First-principles data

crystal	case	theory	remark	stable charge across the gap of Si [e]
an O vacancy near the interface of Si4O5N2 on Si(001)	0.3 Å into the amorphous Si4O5N2 from interface 1	HSE06	one site in one model; shallow levels aren't counted	0.00
Si dangling bond (backed by two Si and one O) with Al in place of the Si near the interface of HfO2/SiO2 on Si(001)	0.6 Å into the Si from interface 1, the upper (001) face of Si against SiO2	HISS	one site in one model; shallow levels aren't counted	0.00
missing O atom near the interface of a HfO$_{2}$ film on Si(001)	1.1 Å into the amorphous HfO2 from interface 1, the upper (001) face of Si against HfO2, at a site bonded to 2 Hf + 1 Si	r²SCAN	one site in one model; shallow levels aren't counted	0.00
Si dangling bond (backed by three O) with added OH near the interface of SiO2 on Si(001)	3.1 Å into the amorphous SiO2 from interface 1	HSE06	one site in one model; shallow levels aren't counted; a lower structure may be missing	0.00
N dangling bond (backed by three Si) near the interface of Si3N4 on Si(111)	5.1 Å into the amorphous Si3N4 from interface 1	r²SCAN	one site in one model; shallow levels aren't counted	-1
a Si dangling bond (backed by three Si) with added Cl near the interface of Al2O3 on Si(001)	0.9 Å into the Si from interface 1, the upper (001) face of Si against Al2O3	TASK	one site in one model; shallow levels aren't counted; a lower structure may be missing; the passivant also bonds to other atoms	0.00